DFT results

Compound	Case	Functional	Remark	Result
CH3NC(CH2)NCH2* dissociation to CH3NCCH2* + CH2N* on NiSi2(111)-Si	-	harmonic transition-state theory on r2SCAN+rVV10//rev-vdW-DF2	the same calculation in rev-vdW-DF2 missed its lab check on barriers	log10 of the forward rate constant in s⁻¹ at 200 °C 4.2; log10 of the forward rate constant in s⁻¹ at 300 °C 6.0; log10 of the forward rate constant in s⁻¹ at 400 °C 7.2; base-10 logarithm of the per-site reverse rate constant in s⁻¹ at 300 °C and unit coverages 7.5
gaseous tetrakis(ethylmethylamido)tin (Sn(NEtMe)4)	Sn atom (bonded to 4 N), isolated molecule	RPBE ΔSCF on r2SCAN+rVV10 geometries	its calibration, in a metal, may not carry over	Sn 3d5/2 photoelectron peak position on a vacuum-referenced binding-energy scale calibrated with one experimental line 491.24 eV
isolated system of one neutral rhodium atom and one neutral mercury atom	lowest electronic state found, head-on collision, by centre-of-mass energy	scalar-relativistic PBE0	not checked against measurements	r_min(E = 1000 eV) 0.746 Å; r_min(E = 3000 eV) 0.548 Å
gas-phase reaction SiH2F2 → SiHF + HF	-	ωB97M(2)//PBE0-D3(BJ)	the same calculation in ωB97M-V missed its lab check on main-group barriers	single-step activation enthalpy at 298 K 374.9 kJ/mol